DFT results

Crystal  System  Method  Remark  Depth of the incident particle at 1.3 fs [Å]  Depth of the incident particle at 9.8 fs [Å]  Depth of the incident particle at 18.5 fs [Å]  Depth of the incident particle at 27.2 fs [Å]  Depth of the incident particle at 36.3 fs [Å]  Depth of the incident particle at 46.3 fs [Å]
bare Si(100)-p(2×2) surface with asymmetric dimers  one impact of a neutral 25 eV Kr atom, incident along the normal, on a line that passes 1.79 Å from Si at the top and 0.84 Å from Si 1.4 Å below the top, slab at 0 K, depths below the host's highest atom, negative above it  r²SCAN molecular dynamics  one trajectory, not a mean  -3.45  -2.80  -2.15  -1.51  -0.86  -0.23